{"formula": "Rh2Pd2Pt", "sg": "Cmcm", "xc": "DFT-r2SCAN", "reflectivity for light of wavelength 450 nm [%]": 75, "reflectivity for light of wavelength 550 nm [%]": 79, "reflectivity for light of wavelength 633 nm [%]": 81, "reflectivity for light of wavelength 650 nm [%]": 81}
{"formula": "MgRuIn4", "sg": "No. 140", "xc": "DFT-r2SCAN", "reflectivity for light of wavelength 450 nm [%]": 52, "reflectivity for light of wavelength 550 nm [%]": 53, "reflectivity for light of wavelength 633 nm [%]": 50, "reflectivity for light of wavelength 650 nm [%]": 52}
{"formula": "YAg4Si2", "sg": "No. 65", "xc": "DFT-r2SCAN", "reflectivity for light of wavelength 450 nm [%]": 45, "reflectivity for light of wavelength 550 nm [%]": 46, "reflectivity for light of wavelength 633 nm [%]": 56, "reflectivity for light of wavelength 650 nm [%]": 58}
{"formula": "Ca4MgZn3", "sg": "No. 166", "xc": "DFT-r2SCAN", "reflectivity for light of wavelength 450 nm [%]": 58, "reflectivity for light of wavelength 550 nm [%]": 57, "reflectivity for light of wavelength 633 nm [%]": 52, "reflectivity for light of wavelength 650 nm [%]": 52}